Computed values

PtTe2/SnSe monolayer contact by r2SCAN+rVV10 with HSE06 band edges (remark: this method failed a lab check: a barrier's change between two contacts, against spectra) → Schottky barrier to the conduction band 0.941 eV, Schottky barrier to the valence band 0.604 eV
Fm-3m CaO(100) covered by Fm-3m Au(100), coincidence cell 2 by r2SCAN+rVV10 with HSE06 band edges (remark: this method failed a lab check: a barrier's change between two metals on one substrate) → Schottky barrier to the conduction band 3.18 eV, Schottky barrier to the valence band 2.13 eV
Cr3Si/GaP(110) interface by r2SCAN with HSE06 band edges (remark: this method failed a lab check: a barrier's change between two contacts on one III–V crystal; this method failed a lab check: a barrier's change between two nitrides or other such compounds on Si or Ge) → Schottky barrier to the conduction band 1.14 eV, Schottky barrier to the valence band 1.10 eV
Fm-3m CaS(100) covered by P6/mmm ScB2(10-11) by r2SCAN+rVV10 with HSE06 band edges (remark: this method failed a lab check: a barrier's change between two metals on one substrate) → Schottky barrier to the conduction band 0.269 eV, Schottky barrier to the valence band 3.13 eV
P6_3mc AlN(10-10) covered by P6_3/mmc La(0001) by r2SCAN+rVV10 with HSE06 band edges (remark: this method failed a lab check: a barrier's change between two metals on one substrate) → Schottky barrier to the conduction band 2.44 eV, Schottky barrier to the valence band 3.21 eV
6H SiC(10-10) covered by P6_3/mmc Os(10-11) by r2SCAN+rVV10 with HSE06 band edges (remark: this method failed a lab check: a barrier's change between two metals on one substrate) → Schottky barrier to the conduction band 1.56 eV, Schottky barrier to the valence band 1.36 eV
Fm-3m CaF2(111) covered by Fm-3m Ir2P(111) by r2SCAN+rVV10 with HSE06 band edges (remark: this method failed a lab check: a barrier's change between two metals on one substrate) → Schottky barrier to the conduction band 3.70 eV, Schottky barrier to the valence band 5.79 eV
In(101)/α-In2Se3 monolayer (tetrahedral In down) contact by r2SCAN+rVV10 with HSE06 band edges (remark: this method failed a lab check: a barrier's change between two contacts, against spectra) → Schottky barrier to the conduction band 0.180 eV, Schottky barrier to the valence band 1.36 eV